{"compound": "clean Mo(110) surface", "system": "N atom (bonded to 2 C and Ta) of intact adsorbed Ta(NtBu)(NEt2)3, surface coverage 0.65 nm⁻²", "method": "r2SCAN on r2SCAN+rVV10 geometries", "Bader charge of N (ground state) [e]": -1.26, "Bader charge of N (with the core hole, counting its charge) [e]": -1.18, "adsorbate's gain of Bader electrons with the core hole (which overstates the charge transfer)": 0.77}
{"compound": "the reactant complex of the gas-phase protolysis GaF2I + HI → GaFI2 + HF", "system": "singlet", "method": "PBE0-D3(BJ)//ωB97X-D3(BJ)", "remark": "not checked against measurements", "enthalpy at 298 K relative to the separated reactants [kJ/mol]": -35.6}
{"compound": "zircon-type ZrSiO4", "system": "Zr-site Pb", "method": "r2SCAN meta-GGA", "distance from the Pb atom to its nearest neighbour, O (charge 0) [Å]": 2.16, "displacement of the Pb atom from the lattice site (charge 0) [Å]": 0.00}
{"compound": "chlorinated monoclinic HfO2(-111), with 9.2 Cl per nm²", "system": "reaction Hf* + 4 Cl* + 2 NH3(g) → Hf vacancy + HfCl2(NH2)2(g) + 2 HCl(g) at a top Hf atom (originally bonded to 4 O and 3 Cl), 1.31 nm² cell", "method": "ωB97M-V//r2SCAN+rVV10", "remark": "r2SCAN+rVV10 missed its lab check on which materials etch; includes the strain of a crowded layer; may include a rearrangement of the surface", "overall reaction energy per atom removed [eV]": 3.59}
{"compound": "Ni_5 on a bare (110)-oriented rutile TiO2 substrate", "system": "unreacted with the surface", "method": "rev-vdW-DF2", "remark": "the same calculation in r2SCAN+rVV10 missed its lab check; the program warned about an electronic state; depends on the slab's thickness", "energy of the heaped or upright form less the flat-lying form [eV]": -0.86}
{"compound": "α-Ga2O3 (R-3c) with Ta/(Ta+Ga) = 3.12% (1.3×10²¹ cm⁻³)", "system": "periodic array of neutral dopants, undoped r2SCAN lattice, site symmetry 1, no SOC", "method": "LAK on r2SCAN geometries", "remark": "not checked against measurements; another form is close in energy, and other methods may prefer it", "shift of the valence band edge on doping (aligned at the host's cores) [eV]": -0.063, "spectral weight kept by the valence band edge [%]": 95, "share of the valence band edge on Ta [%]": 0.1, "spin splitting of the valence band edge (minority minus majority) [eV]": 0.005, "shift of the conduction band edge on doping (aligned at the host's cores) [eV]": 0.034, "spectral weight kept by the conduction band edge [%]": 94}
{"compound": "fully hydrogen-covered diamond(111), a single H on each outermost C", "system": "etch step (*C)3CH + F(g) → (*C)3C• + HF(g) (F• taking H), A = 0.88 nm² per surface cell", "method": "HSE06-D3(BJ)//r2SCAN+rVV10 with a CCSD(T) cluster correction", "remark": "this method missed its lab check on barriers; no saddle was found; semilocal DFT tends to lower or remove radicals' barriers", "overall barrier (largest rise from any state to a later one, desorption included) [eV]": 0.34}
{"compound": "amorphous mixed oxide of indium, gallium and zinc in the atomic proportions 1:1:2", "system": "Zn atom (bonded to 4 O; to 5 O without the defect; 2.90 Å from the defect) at interstitial H (charge -1; as H on metal; nearest metals Zn at 1.6 Å, Ga at 1.8 Å, Zn at 2.9 Å, Ga at 3.0 Å and Ga at 3.3 Å)", "method": "LAK on r2SCAN geometries", "remark": "such values missed their lab check; a learned potential made the glass; usually not the lowest form at this charge; includes a lasting rearrangement of the glass", "quadrupole coupling C_Q of ⁶⁷Zn [MHz]": -23.5}